Calculated properties

1. AgLi₄F₅ [C2/m, monoclinic]: r²SCAN shear modulus G 27 GPa, Young's modulus E 71 GPa
2. CsScV2O7 [R3m]: r²SCAN shear modulus G 32 GPa, Young's modulus E 85.6 GPa
3. In₃BiY₂O₉ [P6₃cm, hexagonal]: r²SCAN shear modulus G 59 GPa, Young's modulus E 157 GPa
4. La2CoGaO6 [P4/m]: r2SCAN+U shear modulus G 115 GPa, Young's modulus E 289 GPa
5. SnBaLi₂S₄ [I-42m, tetragonal]: r2SCAN+rVV10 shear modulus G 21.7 GPa, Young's modulus E 55.7 GPa
6. OsMo₂B₂ [Pnnm, orthorhombic]: r²SCAN shear modulus G 167.8 GPa, Young's modulus E 432 GPa
7. BeNiCoSi [F-43m, cubic]: r²SCAN shear modulus G 124 GPa, Young's modulus E 314 GPa
8. Zr2Pd2GaBi [I-42d]: r²SCAN shear modulus G 53 GPa, Young's modulus E 140 GPa